Compound  Symmetry  Functional  Remark  Enthalpy of mixing ΔH_mix from the Pmmn end members Rb3AuGe4 and Cs3AuGe4 [meV/atom]
ordered Cs0.5Rb2.5AuGe4  Pmm2  r2SCAN meta-GGA  doubtful: it includes the strain energy of another functional's geometry  -0.454